Computed values

a 5-atom In cluster on bare α-Al2O3(0001) (lowest flat-lying form) was studied in r²SCAN+rVV10 (remark: the flat form isn't level), where its shortest In-In bond length in the cluster equals 2.82 angstrom, its nearest-neighbour distance to surface O equals 2.39 angstrom, its Σq_Bader over the cluster atoms equals 0.57 e, its sum of the Hirshfeld spin moments of the cluster atoms equals 0.9 μB and its energy to detach the cluster from the support with its shape held frozen (positive if bound) equals 5.70 eV.
Within r²SCAN+rVV10, In_3 cluster adsorbed on Mo(110) (lowest in energy among the flat-lying isomers) is found to have a shortest In-In bond length in the cluster of 3.02 angstrom, a nearest-neighbour distance to surface Mo of 2.78 angstrom, a Σq_Bader over the cluster atoms of -0.07 e, a sum of the Hirshfeld spin moments of the cluster atoms of 0.0 μB and an energy to detach the cluster from the support with its shape held frozen (positive if bound) of 7.41 eV.
Within PBEsol, In_2 supported on bare W2N(001) with the tetragonal β-Mo2N structure (lowest in energy among the flat-lying isomers) (remark: the surface is metastable, as it has a lower form) is found to have a shortest In-In bond length in the cluster of 3.15 angstrom, a nearest-neighbour distance to surface N of 2.33 angstrom, a Σq_Bader over the cluster atoms of 0.10 e, a sum of the Hirshfeld spin moments of the cluster atoms of 0.0 μB and an energy to detach the cluster from the support with its shape held frozen (positive if bound) of 5.19 eV.
In_3 cluster adsorbed on Cu(111) (lowest in energy among the flat-lying isomers) was studied in r²SCAN+rVV10, where its shortest In-In bond length in the cluster equals 3.00 angstrom, its nearest-neighbour distance to surface Cu equals 2.62 angstrom, its Σq_Bader over the cluster atoms equals 0.80 e, its sum of the Hirshfeld spin moments of the cluster atoms equals 0.0 μB and its energy to detach the cluster from the support with its shape held frozen (positive if bound) equals 6.04 eV.
a 4-atom In cluster on bare NiSi(010), in the setting Pnma, whose b is the shortest axis (lowest in energy among the flat-lying isomers) was studied in r²SCAN+rVV10 (remark: the thin slab distorts; the surface is metastable, as it has a lower form), where its shortest In-In bond length in the cluster equals 3.32 angstrom, its nearest-neighbour distance to surface Ni equals 2.58 angstrom, its Σq_Bader over the cluster atoms equals 1.44 e, its sum of the Hirshfeld spin moments of the cluster atoms equals 0.0 μB and its energy to detach the cluster from the support with its shape held frozen (positive if bound) equals 9.63 eV.
Within r²SCAN+rVV10, In_3 on single-layer WSe2 (most stable isomer not lying flat on the surface) is found to have a shortest In-In bond length in the cluster of 2.93 angstrom, a nearest-neighbour distance to surface Se of 3.10 angstrom, a Σq_Bader over the cluster atoms of 0.36 e, a sum of the Hirshfeld spin moments of the cluster atoms of 2.3 μB and an energy to detach the cluster from the support with its shape held frozen (positive if bound) of 0.82 eV.
cluster of 4 In atoms on freestanding single-layer MoS2 with one S vacancy per 16 top-layer S sites (most stable isomer not lying flat on the surface) was studied in r²SCAN+rVV10, where its shortest In-In bond length in the cluster equals 2.95 angstrom, its nearest-neighbour distance to surface S equals 2.77 angstrom, its Σq_Bader over the cluster atoms equals 1.59 e, its sum of the Hirshfeld spin moments of the cluster atoms equals 0.0 μB and its energy to detach the cluster from the support with its shape held frozen (positive if bound) equals 4.50 eV.
Within r²SCAN+rVV10, In_6 on H-terminated Si(100)-(2×1), one H per dimer atom (lowest in energy among the flat-lying isomers) (remark: the flat form isn't level) is found to have a shortest In-In bond length in the cluster of 2.91 angstrom, a nearest-neighbour distance to surface H of 2.19 angstrom, a Σq_Bader over the cluster atoms of 0.52 e, a sum of the Hirshfeld spin moments of the cluster atoms of 0.0 μB and an energy to detach the cluster from the support with its shape held frozen (positive if bound) of 1.31 eV.